DFT results

Q: What does PBE give for NiSi2 [R-3m] (under -2% of biaxial strain in the (111) plane)?
A: The density of states within about 0.4 eV of the Fermi energy is 0.298 states/eV per atom.

Task: estimate the r²SCAN result for a neutral aluminum monovacancy (site 2 of 2) in AlBAs₂ [I2₁2₁2₁, #24] (32-atom cell).
Answer: calculated largest eigenvalue gap in the neighborhood of the Fermi level 0.485 eV and calculated HOMO-LUMO energy gap ΔE_HL 0.000 eV